Ga2S3 in No. 15
functional: r2SCAN+rVV10
frequency of the lowest-lying optical mode: 67 cm⁻¹
top of the phonon spectrum at Γ with the LO–TO correction applied: 454 cm⁻¹
total hyperbolic bandwidth: 171 cm⁻¹

GeCl2 in No. 62
functional: r2SCAN+rVV10
volumetric mass density: 3.20 g/cm^3
ΔE vs. competing phases: 28 meV atom⁻¹
cohesive energy of the solid: 3.16 eV per atom

Ni3Cd2S2 in No. 166
functional: r²SCAN
heat of formation: -0.4 eV per atom

Zr2N2Se in No. 164
functional: HSE06+D3
magnetic moment per atom: 0.0 μ_B/atom

CrSeCl in No. 216
functional: HSE
calculated E_g^dir: 2.46 eV

NaAl2Se3I in No. 8
functional: r2SCAN+rVV10
remark: without LO-TO splitting
maximum zone-center phonon frequency (no LO-TO splitting): 411 cm⁻¹

Li2CuAl in No. 166
functional: PBEsol with the coupling to phonons
Sommerfeld constant γ: 4.11 mJ/(mol K²)

Sr3Au2O4Cl2 in I4/mmm
functional: r²SCAN
energy width ΔE of the transparent range above the lowest plasmon resonance: 0.12 eV
energy width of the hyperbolic regime: 1.43 eV
C*_ab: 8
lightness index L*: 43
CIELAB a*: -5
yellowness (b*): -5

Na5H(OH)4 in No. 9
functional: GGA-PBEsol
heat of formation: -1.2 eV per atom

LiAl(CN2)2 in No. 12
functional: HSE
high-frequency dielectric constant: 3.39
min. optical phonon freq. (Γ point): 182 cm⁻¹
top of the phonon spectrum at Γ with the LO–TO correction applied: 2348 cm⁻¹

LiNbSi2O7·3H2O in No. 1
functional: HSE
calculated E_g^dir: 5.41 eV

Sn4TeSe3 in Pm
functional: r2SCAN, averaged at 300 K
average hole effective mass: 0.38 m0